First-principles data

When B on Ga's site next to S on N's site in wurtzite GaN [P63mc] (charge +1) is calculated with r²SCAN (remark: such values missed their lab check, which had only other elements), the average change in gallium 2p binding energy from its perfect-crystal value for 3 atoms 2.9 Å from the defect center (initial-state approximation) is 0.76 eV, the initial-state chemical shift of the gallium 2p binding energy for one atom 3.0 Å from the centre of the defect, referenced to the perfect lattice is 0.65 eV, the average change in gallium 2p binding energy from its perfect-crystal value for 3 atoms 3.2 Å from the defect center (initial-state approximation) is 0.51 eV, the average change in gallium 2p binding energy from its perfect-crystal value for 2 atoms 3.6 Å from the defect center (initial-state approximation) is 0.37 eV and the average change in gallium 2p binding energy from its perfect-crystal value for 2 atoms 3.8 Å from the defect center (initial-state approximation) is 0.35 eV.
When an O dopant on a P site complexed with a missing Ga atom (OP–VGa) in zinc-blende GaP (net charge -2 e) is calculated with r²SCAN (remark: such values missed their lab check, which had only other elements; one k-point can split like atoms by about 0.3 eV), the average change in gallium 2p binding energy from its perfect-crystal value for 3 atoms 2.6 Å from the defect center (initial-state approximation) is 0.13 eV, the initial-state chemical shift of the phosphorus 2p binding energy for one atom 2.9 Å from the centre of the defect, referenced to the perfect lattice is -1.41 eV, the average change in phosphorus 2p binding energy from its perfect-crystal value for 2 atoms 3.0 Å from the defect center (initial-state approximation) is -1.42 eV, the average change in gallium 2p binding energy from its perfect-crystal value for 6 atoms 4.0 Å from the defect center (initial-state approximation) is -0.77 eV and the average change in phosphorus 2p binding energy from its perfect-crystal value for 3 atoms 4.6 Å from the defect center (initial-state approximation) is -0.39 eV.